DFT results

At the optB88-vdW level, CoAg(11-20) surface (P-6m2, hexagonal) (t_film = 5.3 Å) shows a work function of 4.29 eV.

At the PBEsol level, Si3CGe2(100) surface (I-4m2, tetragonal) (t_film = 5.4 Å) shows a surface energy of 1.09 J/m2.

At the PBEsol level, InGaAlAs3(11-20) surface (P3m1, trigonal) (t_film = 8.2 Å) shows a CBM depth below vacuum of 4.07 eV.

According to PBEsol, Ni3Sn2Sb2(001) surface (C2/m, monoclinic) (t_film = 15.1 Å) has a calculated VBM–CBM gap of 0.00 eV.